We ran rSCAN on ZrTiN$_{2}$ (space group #166) (remark: doubtful: it includes the strain energy of another functional's geometry) and found that its relative energy E$_{rel}$ (reference: P-6m2 structure) is -93.40 meV per atom.
We ran LDA on β-InSe (remark: doubtful: it includes the strain energy of another functional's geometry) and found that its relative energy E$_{rel}$ (reference: P-6m2 structure) is 1.63 meV per atom.
We ran r2SCAN on wurtzite-derived BeSiN$_{2}$ (remark: doubtful: it includes the strain energy of another functional's geometry) and found that its relative energy E$_{rel}$ (reference: P-6m2 structure) is -1175 meV per atom.
We ran r2SCAN on γ-TiCu (space group #129) (remark: doubtful: it includes the strain energy of another functional's geometry) and found that its relative energy E$_{rel}$ (reference: P-6m2 structure) is -314.1 meV per atom.
We ran PET-MAD-S 1.6 (machine-learned potential) on h-BN (space group P63/mmc) (remark: doubtful: it includes the strain energy of another functional's geometry) and found that its relative energy E$_{rel}$ (reference: P-6m2 structure) is 6.73 meV per atom.
We ran MACE-MPA-0 (machine-learned potential) on L10 NiFe (initial space group P4/mmm) and found that its relative energy E$_{rel}$ (reference: P-6m2 structure) is -66.54 meV per atom.
When InAlN$_{2}$ (space group #33) is calculated with optB88-vdW (remark: doubtful: it includes the strain energy of another functional's geometry), the relative energy E$_{rel}$ (reference: P-6m2 structure) is -397.6 meV per atom.
We ran WC on B2 TiCo (remark: doubtful: it includes the strain energy of another functional's geometry) and found that its relative energy E$_{rel}$ (reference: P-6m2 structure) is -373.8 meV per atom.
We ran PBEsol on GaS (space group P63/mmc) (started as wurtzite) (remark: doubtful: it includes the strain energy of another functional's geometry) and found that its relative energy E$_{rel}$ (reference: P-6m2 structure) is 296.1 meV per atom.